K2BeGeTe4 in I-4
functional: r2SCAN
mh* (harmonic average over directions): 0.484 m₀